First-principles data

At the PBE0-D3(BJ)//ωB97X-D3(BJ) level, gaseous GaMe2(GeH3) (name: (germyl)dimethylgallium) (remark: not checked against measurements) shows a first vertical ionization energy of 8.89 eV, an adiabatic IP of 8.02 eV, an adiabatic EA of 0.47 eV and a vertical detachment energy of the anion of 1.24 eV. At the ωB97M-V with measured sublimation enthalpies level, the reaction 2 MoO2Cl2(g) → Mo(s) + MoCl4(g) + 2 O2(g) (remark: this method missed its lab check) shows a change in enthalpy on reaction, ΔH, at 298 K of 8.07 eV. According to optB88-vdW//rev-vdW-DF2, the reaction W((CH3)3CN)2(N(CH3)2)2(g) + 5 SiH2Cl2(g) → WSi2(s) + 2 CH3C(CH2)CH3(g) + 2 CH3NCH2(g) + 3 SiCl2(g) + 2 H2(g) + 4 HCl(g) + 2 NH3(g) (remark: this method missed its lab check, putting depositions too far uphill) has a reaction energy (electronic) of 9.49 eV, a free energy of reaction, ΔG_r, at 200 °C and a partial pressure of 1 bar for each gas of 2.81 eV, a free energy of reaction, ΔG_r, at 300 °C and a partial pressure of 1 bar for each gas of 1.53 eV and a free energy of reaction, ΔG_r, at 400 °C and a partial pressure of 1 bar for each gas of 0.24 eV. At the r²SCAN+rVV10//rev-vdW-DF2 level, the loss of one H atom from adsorbed CHOH to the Ru(10-15) surface, leaving HCO* and H* (remark: the same calculation in rev-vdW-DF2 missed its lab check) shows an activation barrier relative to the adsorbed reactant of 0.67 eV. At the HSE06 ΔSCF on r²SCAN geometries level, Ir on Hf's site in monoclinic HfO2 (P21/c) (charge -1, atom: Hf with 7 O at 2.04 to 2.28 Å, 3.6 Å from the defect) (remark: such values missed their lab check, which had only other elements; the frozen core may make Hf's shifts 10 to 20% too large) shows an E_B(Hf 4f) − E_B(Hf 4f, perfect crystal) of -0.44 eV. At the r²SCAN+rVV10 level, an ordinary near-interface As–As bond in Al2O3/In0.5Ga0.5As(001) (As-terminated substrate) (1.2 Å into the In0.5Ga0.5As from interface 2, the lower As-terminated (001) face of In0.5Ga0.5As against Al2O3, total charge 0, reaction: As-As + H2 → As-H + H-As) (remark: one path at one site in one model; a higher saddle may be missing; more than one step, with one saddle converged; not checked against measurements) shows an E_a,fwd of 0.88 eV and an energy of the transition state relative to the final state of 0.94 eV. At the ωB97M-V//ωB97X-D3(BJ) level, the gas-phase dissociative ionization e⁻ + CuCp(NH3) → Cu(NH3) + Cp⁺ + 2 e⁻ (remark: not checked against measurements) shows a 0 K thermochemical limit for the reaction of 11.59 eV. According to HSE06 on r²SCAN geometries, an O atom (bonded to 1 In, 1 Ga and 1 Zn; 3.91 Å from the defect) at an O vacancy (charge +2; the missing O was bonded to 3 In; nearest metals In at 1.9 Å, In at 2.3 Å, In at 2.3 Å, Ga at 3.0 Å and Ga at 3.5 Å) in amorphous InGaZnO4 (cooled at 3 K/ps) (remark: such values missed their lab check; a learned potential made the glass) has a ¹⁷O NMR quadrupolar coupling parameter C_Q of -5.19 MHz.